Computed values

1. zircon (ZrSiO<sub>4</sub>), (H<sub>i</sub> + F<sub>O</sub>) complex, charge +1, spin 1/2, about C1 symmetry, nucleus: H with 1 O at 0.99 Å, part of the defect, 2.83 Å from the atom with the most spin: DFT-HSE06 (remark: this charge is never the stable one) isotropic ¹H HFCC a<sub>iso</sub> 5.64 MHz, ¹H anisotropic hyperfine constant b (A∥ = a + 2b) 2.94 MHz, Voronoi atomic spin population ρ 0.005 electrons, spin-up minus spin-down s occupation in the atom's PAW sphere 0.001 electrons